Computed values

formula, space group, system, theory, remark, formation energy per atom [eV atom⁻¹], experimental value
ordered Mg₀.₅Zn₀.₅SnO₃, Pm, 1/1 SL, GGA-PBE, doubtful: it includes the strain energy of another functional's geometry, -1.62, -
rhombohedral BiAlO₃, R3c, -, SevenNet-0 (machine-learned potential), -, -2.12, -
ordered Al₀.₅Ga₀.₅P₀.₇₅As₀.₂₅, Pm, 2/2 SL, GGA-PBE, -, -0.49, -
CoCuAs₂P₂, P1̄, 2/2 SL, GGA-PBE, -, -0.15, -
PtCoSi₂, Pmc2₁, -, GGA-PBE, -, -0.64, -
MnP-type PdSi, Pnma, -, r²SCAN+rVV10, doubtful: it includes the strain energy of another functional's geometry, -0.52, "formation enthalpy = -54 kJ/mol, or -0.28 eV/atom"
SrMg2Bi2, P-3m1, -, MACE-MPA-0 (machine-learned potential), -, -0.59, -
cubic perovskite CsHgF₃, -, -, SevenNet-l3i5 (machine-learned potential), -, -2.04, -